intermetallic OsAl (Pm-3m), Ni dopant on an Al site | DFT-r2SCAN | q_Bader(Ni): 0.17 e | magnetic moment on the Ni atom: 0 μB | defect relaxation volume: -2.6 Å³ | closest Ni-Os contact: 2.55 Å | closest Ni-Al contact: 3.00 Å
gallium nitride (GaN), B dopant on a Ga site next to a Ca dopant on a Ga site, charge 0, spin 1/2, about Cs symmetry | DD-PBE0 on HSE06 geometries | spin population summed over all B atoms: 0.00 electrons | spin population summed over all Ca atoms: 0.00 electrons | spin population summed over all Ga atoms: -0.01 electrons | spin population summed over all N atoms: 1.01 electrons
amorphous In-Ga-Zn oxide (In:Ga:Zn = 3:1:1), In atom (bonded to 6 O; 3.75 Å from the defect) at interstitial H (charge -1; as H on metal; nearest metals Zn at 1.9 Å, In at 1.9 Å, In at 2.1 Å, In at 3.1 Å and In at 3.2 Å) | DFT-r2SCAN (remark: not checked against measurements; a learned potential made the glass; usually not the lowest form at this charge; includes a lasting rearrangement of the glass; without the cell's charged background, about 0.2 eV higher per unit of positive charge; with the core hole its sign may differ) | ΔE_B(In 1s, initial state) with respect to the pristine-film In average: -0.33 eV | initial-state In 1s core-level binding energy shift relative to the same atom in the defect-free structure: -0.02 eV
clean monoclinic HfO2(-111) slab, N atom (bonded to 2 C and Si) of intact adsorbed SiH(NMe2)3, coverage 0.76 per nm² | r2SCAN+rVV10 | d(N–C): 1.45 Å | d(N–Si): 1.75 Å | height above the topmost non-hydrogen atom of the adsorbate-free surface: 2.8 Å
hydroxylated monoclinic ZrO2(-111), with 4.5 bridging OH per nm², surface O atom (bonded to H and Zr, and to Zr of the adsorbate; 0.3 Å above the adsorbate-free surface's top heavy atom) beside intact adsorbed Zr(NEtMe)4, coverage 0.75 per nm² | r2SCAN ΔSCF on r2SCAN+rVV10 geometries (remark: its lab check passed, but had no case like this; a bond of the surface opens) | binding energy E_b of the oxygen 1s level with respect to the vacuum level of the surface without adsorbates (calibrated to one measured line): 536.30 eV | O 1s binding energy shift relative to the substrate peak: 1.64 eV | initial-state contribution to the O 1s core-level shift relative to the substrate peak: 0.77 eV | final-state component of the O 1s CLS (referenced to the substrate line): 0.87 eV
a-In-Zn-O (cation ratio In:Zn = 1:1), O atom (bonded to 1 In and 3 Zn; 3.92 Å from the defect) at an O vacancy with one H 4.6 Å away (charge -1; as H on metal; the missing O was bonded to 3 In and 1 Zn; the metals nearest to the vacant site are In at 1.7 Å, In at 2.3 Å, In at 2.5 Å, In at 2.5 Å and Zn at 3.5 Å) | DFT-r2SCAN (remark: not checked against measurements; a learned potential made the glass; it may ionize in a larger cell; metals trap two of the electrons, and in HSE06 such forms are almost never as stable as charge +1; without the cell's charged background, about 0.2 eV higher per unit of positive charge; with the core hole its sign may differ) | ΔE_B(O 1s, initial state) with respect to the pristine-film O average: -0.44 eV | initial-state O 1s core-level binding energy shift relative to the same atom in the defect-free structure: -0.05 eV
gas-phase ligand exchange between MoHCl3 and BH3 to form MoH2Cl2 and BH2Cl | CCSD(T)//ωB97X-D3(BJ) (remark: not checked against measurements) | heat of reaction ΔH at 298 K: 48.1 kJ mol⁻¹
diamond cubic Si (Fd-3m), Au on Si's site next to interstitial Li, charge -1, Cs but nearly C3v symmetry | RPBE at r2SCAN's lattice | d(Li–Au) at the defect (64-atom host supercell, 1 k-point): 2.457 Å
amorphous In-Ga-Zn oxide (In:Ga:Zn = 2:1:2), O atom (bonded to 1 In, 1 Ga and 2 Zn; to 1 Ga and 2 Zn without the defect; 3.94 Å from the defect) at interstitial H (charge -1; as H on metal; nearest metals Zn at 1.7 Å, Ga at 2.0 Å, Zn at 2.0 Å, Ga at 3.1 Å and Zn at 3.2 Å) | DFT-r2SCAN (remark: not checked against measurements; a learned potential made the glass; usually not the lowest form at this charge; without the cell's charged background, about 0.2 eV higher per unit of positive charge; with the core hole its sign may differ) | ΔE_B(O 1s, initial state) with respect to the pristine-film O average: -0.12 eV | initial-state O 1s core-level binding energy shift relative to the same atom in the defect-free structure: -0.48 eV
the reaction IrCp(CO)2* → IrCp(CO)* + CO* on Ir(211) precovered with 7.7 CO per nm², 1.82 nm² cell | r2SCAN+rVV10//rev-vdW-DF2 (remark: the same calculation in rev-vdW-DF2 missed its lab check on clean surfaces' barriers; an adsorbate's ring lies on the surface, and has nearly left its metal; an adsorbed state may be short-lived) | activation barrier relative to the adsorbed reactant: 0.06 eV
one Mn adatom on strained Pt(111) (ε_xx = ε_yy = +3%) | transition-state theory on r2SCAN+rVV10 with PBEsol's prefactor (remark: not checked against measurements; the slab's magnetism may be an artefact) | Γ_hop per path in the easiest direction at 25 °C: 7.4e+09 s⁻¹ | Γ_hop per path in the easiest direction at 100 °C: 2.5e+10 s⁻¹ | Γ_hop per path in the easiest direction at 250 °C: 9.6e+10 s⁻¹
HfSiO4 (I4_1/amd), P dopant on a Si site next to a H interstitial defect, charge -2 | DFT-r2SCAN (remark: such values missed their lab check, which had only other elements) | initial-state chemical shift of the hafnium 4f binding energy for one atom 3.5 Å from the centre of the defect, referenced to the perfect lattice: -0.52 eV | initial-state chemical shift of the hafnium 4f binding energy for one atom 4.0 Å from the centre of the defect, referenced to the perfect lattice: -0.97 eV | initial-state chemical shift of the hafnium 4f binding energy for one atom 5.1 Å from the centre of the defect, referenced to the perfect lattice: -1.15 eV
amorphous Ga-Zn oxide (Ga:Zn = 5:1), O atom (bonded to 3 Ga; 3.81 Å from the defect) at an O vacancy (charge +2; the missing O was bonded to 3 Ga; nearest metals Ga at 2.3 Å, Ga at 2.3 Å, Ga at 2.9 Å, Ga at 3.0 Å and Zn at 3.3 Å) | DFT-r2SCAN (remark: such values missed their lab check; a learned potential made the glass; includes a lasting rearrangement of the glass) | electric quadrupole coupling constant C_Q of the O-17 nucleus: 6.84 MHz | asymmetry parameter η of the electric field gradient tensor: 0.19
ordered Hf0.5Zr0.5O2 (Pc), F dopant on an O site next to a W dopant on a Hf site, polar orthorhombic phase, Hf and Zr in alternate (001) planes, charge +1, spin 1, on the O site with 2 Hf and 1 Zr at a mean 2.11 Å, about C1 symmetry, nucleus: O with 1 W at 2.06 Å, 1 Hf at 2.15 Å and 2 Zr at 2.18 to 2.29 Å, 2.06 Å from the atom with the most spin | DD-PBE0 on HSE06 geometries | isotropic ¹⁷O hyperfine constant A_iso: 0.70 MHz | uniaxial hyperfine constant b of the oxygen-17 nucleus (A∥ = a + 2b): -2.64 MHz | e²qQ/h for ¹⁷O: -1.69 MHz | integrated spin magnetization in the atom's Voronoi volume: 0.059 electrons
P42/nmc tetragonal ZrO2:(Al,Cl), Al on 6.25% of cation sites, Cl on 3.12% of anion sites, stress-free, one quasi-random Zr30Al2O62Cl2 cell | r2SCAN+rVV10 (remark: this method missed its lab check) | ⟨ε^S⟩, static relative permittivity: 49.2 | lowest principal static dielectric constant at constant strain: 18.0 | intermediate principal value of the clamped static dielectric tensor: 62.5 | ε_max^S (static, largest principal value): 66.9
OH-terminated α-cristobalite SiO2(101) bearing 4.9 single Si–OH groups per square nanometer, O atom (in C3H8O2V; bonded to C and V; accepting an H bond from O) of the adsorbed product of the step O-VO(OiPr)2* → O-VHO(OiPr)* + Me2C=O (earlier: VO(OiPr)3 binds at O-H and loses OiPr as iPrOH), coverage 0.61 per nm² | r2SCAN ΔSCF on r2SCAN+rVV10 geometries (remark: not checked against measurements; the product may have lower forms) | core-level O 1s binding-energy shift (relative to O bonded to C and V in gaseous VO(OiPr)3): 0.91 eV | initial-state part of the O 1s shift (relative to O bonded to C and V in gaseous VO(OiPr)3): 1.48 eV | final-state (screening) part of the O 1s shift (relative to O bonded to C and V in gaseous VO(OiPr)3): -0.57 eV
protolytic cleavage of a ligand from InCl3 by (CH3)2NNH2 yielding In(CH3N(CH3)NH)Cl2 and HCl in the gas phase | ωB97M-V//ωB97X-D3(BJ) | heat of reaction ΔH at 298 K: 81.6 kJ mol⁻¹ | molar Gibbs energy change on reaction at 100 °C and a pressure of 1 bar: 88.2 kJ mol⁻¹ | molar Gibbs energy change on reaction at 200 °C and a pressure of 1 bar: 90.5 kJ mol⁻¹ | molar Gibbs energy change on reaction at 300 °C and a pressure of 1 bar: 92.7 kJ mol⁻¹ | molar Gibbs energy change on reaction at 400 °C and a pressure of 1 bar: 94.9 kJ mol⁻¹
amorphous InGaZnO_x (In/Ga/Zn molar ratio 10/1/1), O atom (bonded to 3 In and 1 Ga; to 4 In without the defect; 2.38 Å from the defect) at an O vacancy (charge 0; the missing O was bonded to 2 Ga and 1 Zn; nearest metals Ga at 1.5 Å, Ga at 1.7 Å, Zn at 2.1 Å, Ga at 3.2 Å and In at 3.5 Å) | DFT-r2SCAN (remark: not checked against measurements; a learned potential made the glass; it may ionize in a larger cell; with the core hole its sign may differ) | ΔE_B(O 1s, initial state) with respect to the pristine-film O average: -0.09 eV | initial-state O 1s core-level binding energy shift relative to the same atom in the defect-free structure: 0.15 eV
gas-phase ligand exchange between CrO2Cl2 and AlH(CH3)2 to form CrH(O)2Cl and Al(CH3)2Cl | ωB97X-D3(BJ) (remark: a species has a lower, rearranged form) | Cr–H internuclear separation for the new bond in the first-listed product: 1.55 Å | Mayer bond order of the first product's new chromium–hydrogen bond: 0.83 | partial atomic charge (Hirshfeld) on Cr in product 1: 0.69 e
h-BN (P6_3/mmc), Be dopant on a B site next to a Si dopant on a B site, at the measured lattice, charge 0, atom: N with 1 B at 1.40 Å, 1 Be at 1.56 Å and 1 Si at 1.62 Å, 1.6 Å from the defect | HSE06 ΔSCF on r2SCAN geometries (remark: such values missed their lab check) | N 1s XPS chemical shift relative to the defect-free host: -1.40 eV
aluminum nitride (AlN), Mg dopant on an Al site next to a H interstitial defect, net spin 1 μB at charge -1 and 0 μB at charge -2 | DD-r2SCAN (remark: one charge is never the lowest (negative U); the pair isn't bound at some charges; from an extrapolated curve; such barriers missed their lab check, and real ones can be far lower) | classical h⁺ capture barrier (CCD curve crossing, q_initial = -2): 1.74 eV
tetragonal rutile SnO2, Zn dopant on a Sn site next to a Zn dopant on a Sn site, charge -3, spin 1/2, about Cs symmetry, nucleus: Sn with 6 O at 2.05 to 2.07 Å, 4.81 Å from the atom with the most spin, mean of 2 alike | DD-PBE0 on HSE06 geometries | integrated spin magnetization in the atom's Voronoi volume: 0.000 electrons
model 2 of an amorphous SiO2 film on amorphous InGaZnO4, O atom (bonded to 2 Si at 1.62 to 1.64 Å and 1 In at 2.48 Å; 5.0 Å from the defect's centre; 0.5 Å into the amorphous SiO2 from the interface) at an O vacancy (charge 0; 2.9 Å into the amorphous SiO2 from the interface) in a stack | r2SCAN ΔSCF on HSE06 geometries (remark: atoms' shifts narrowly missed their lab check; one small model of the interface; includes a wider rearrangement of the stack; atoms move off their sites; the carrier is trapped on other atoms nearby; includes this model's interface dipole; not converged with the cell's size) | O 1s core-level shift with respect to the mean binding energy in the interior of a-InGaZnO4 without the defect: 2.08 eV
theta-Al2O3 (C2/m), Ga dopant on an Al site next to a Si dopant on an Al site, charge 0, spin 1/2, on the Al site with 4 O at a mean 1.77 Å and the Al site with 4 O at a mean 1.77 Å, about C1 symmetry, nucleus: O with 1 Si at 1.68 Å and 2 Al at 1.90 to 1.95 Å, 1.68 Å from the atom with the most spin | r2SCAN on HSE06 geometries (remark: this charge is never the stable one; the sign means little, as η is near 1) | e²qQ/h for ¹⁷O: 3.79 MHz
GaInS2Se in a single α-In2Se3-type layer with bottom-up stacking S, Ga, Se, In, S, the polar form is the one with its fourfold metal below, in a form with sixfold metals and the middle anion centred (AbCaB), on the polar form's lattice | r2SCAN+rVV10 (remark: not checked against measurements) | energy relative to the polar phase: 373.65 meV per 5-atom cell
bilayer of GaSe-type Ga2SSe (S-Ga-Ga-Se from the bottom) on SnS2 sliding from AbC AccA to AbC BaaB stacking, sites lettered from the bottom, anions in capitals, strained to a common lattice | r2SCAN+rVV10 (remark: not checked against measurements) | lattice parameter: 3.660 Å | biaxial strain in the SnS2 layer: 0.13 % | biaxial strain of the GaSe-type Ga2SSe (S-Ga-Ga-Se from the bottom) layer: -0.12 % | magnitude of the electrostatic potential step across a lone GaSe-type Ga2SSe layer on this lattice: 0.216 V | change in the electrostatic potential jump, upper minus lower vacuum: -32.7 mV | switchable vertical polarization in 2D (half the absolute difference in areal dipole density between the two states): 0.145 pC/m
cuprite (Cu2O), Cl dopant on an O site next to a Cl dopant on an O site, charge 0 | DFT-r2SCAN | Q_Cu (Bader, single atom at r = 1.3 Å from the defect centre): 0.40 e | average Bader charge of 2 Cu atoms 1.8 Å from the defect center: 0.45 e | average Bader charge of 2 Cu atoms 3.0 Å from the defect center (lower-valued of 2 types at that distance): 0.28 e | Bader charge on a single Cu atom at 3.0 Å from the defect centre, the higher of 2 distinct values there: 0.58 e | Q_O (Bader, single atom at r = 3.1 Å from the defect centre): -1.10 e | Q_Cu (Bader, single atom at r = 3.3 Å from the defect centre): 0.29 e
tetragonal SrTiO3 (I4/mcm), Au on Ti's site, charge -2, spin 1/2, about C1 symmetry, nucleus: Ti with 6 O at 1.81 to 2.03 Å, 3.92 Å from the atom with the most spin | r2SCAN on HSE06 geometries (remark: this charge is never the stable one; some of the distortion may be the host's own) | integrated spin magnetization in the atom's Voronoi volume: 0.028 electrons
surface reaction of adsorbed Si2H6 with adsorbed I, giving adsorbed SiH3SiH2 and HI, on Si-terminated tetragonal MoSi2(112) carrying 5.6 pre-adsorbed I per nm², 1.24 nm² cell | optB88-vdW//rev-vdW-DF2 (remark: not checked against measurements; the surface itself rearranges; the layer rearranges into a higher form than its reference, and a lower one may exist; the search may have missed a lower arrangement of the layer) | reaction energy with each species adsorbed separately: 0.57 eV
a-In-Zn-O (cation ratio In:Zn = 5:1), Zn atom (neighbours O at 1.85, 1.86 and 1.94 Å; H at 1.75 Å; nearest metal In at 3.08 Å; 1.75 Å from the defect) at interstitial H (charge 0; as H on metal; nearest metals Zn at 1.8 Å, In at 2.2 Å, In at 2.8 Å, In at 3.0 Å and Zn at 3.1 Å) | HSE06 on r2SCAN geometries (remark: a learned potential made the glass; the structure isn't a minimum in HSE06; the isotropic part lacks core polarization; this form is never the stable one in HSE06) | ⁶⁷Zn Fermi contact coupling constant: -69.0 MHz | ⁶⁷Zn hyperfine coupling A_xx (smallest-magnitude principal value): -53.9 MHz | intermediate-magnitude principal value of the ⁶⁷Zn hyperfine tensor: -66.5 MHz | ⁶⁷Zn hyperfine coupling A_zz (largest-magnitude principal value): -86.7 MHz
beta-Ga2O3 (C2/m), Li on Ga's site next to N on O's site, charge +1, spin 1, on the Ga site with 4 O at a mean 1.84 Å and the O site with 3 Ga at a mean 1.91 Å, about C1 symmetry | PBEsol on HSE06 geometries | spin population summed over all Ga atoms: 0.09 electrons | spin population summed over all Li atoms: 0.01 electrons | spin population summed over all N atoms: 1.30 electrons | spin population summed over all O atoms: 0.60 electrons
substitutional N on the O site near the interface of SiO2 on the polar faces of Al0.25Ga0.75N, 5.6 Å into the amorphous SiO2 from interface 1, the metal face, (0001), of Al0.25Ga0.75N against SiO2, at a site bonded to 2 Si, Fermi level at the VBM of Al0.25Ga0.75N, against N2 molecules and O2 molecules | HISS (remark: one site in one model; not checked against measurements) | ΔE_f, charge state +1: 4.19 eV | ΔE_f, charge state 0: 5.14 eV | ΔE_f, charge state -1: 8.28 eV